1. 4H-SiC (P63mc), C on Si's site next to Cl on C's site, 4H polytype, charge 0, spin 1/2, on the hexagonal site of C and the quasi-cubic site of Si, about Cs symmetry, nucleus: C with 4 Si at 1.88 to 1.89 Å, 4.4 Å from the atom with the most spin: r²SCAN on HSE06 geometries net spin within the atom's Voronoi cell 0.016 electrons
2. polar orthorhombic HfO2 (Pca21), Al_Hf–F_O center, charge -1, spin 1/2, on the O site with 3 Hf at a mean 2.10 Å, about C1 symmetry, nucleus: Hf with 7 O at 2.05 to 2.23 Å, 3.42 Å from the atom with the most spin: HSE (remark: this charge is never the stable one; the electron may be partly the host's own) net spin within the atom's Voronoi cell 0.019 electrons, l = 0 projected spin population in the atom's PAW sphere 0.001 electrons, Nd↑ − Nd↓ in the atom's PAW sphere 0.018 electrons